{"formula": "(SF3)(BF4)", "sg": "F23", "case": "element: S", "xc": "BSE on r2SCAN", "E_CBM − E_peak for the first S K-edge XANES peak (BSE) [eV]": 8.0, "linear dichroism in S K-edge XAS [Mb]": 0.00}
{"formula": "Ba6Sr3CaGe4N12", "sg": "P1", "xc": "HSE06", "volume [Å^3/atom]": 19}
{"formula": "Ag2PdPtS4", "sg": "Pbam", "xc": "r2SCAN", "shear modulus [GPa]": 24, "E-modulus [GPa]": 66}
{"formula": "BiSbS4", "sg": "C2/m", "xc": "r2SCAN+rVV10", "enthalpy of formation [eV/atom]": -0.3}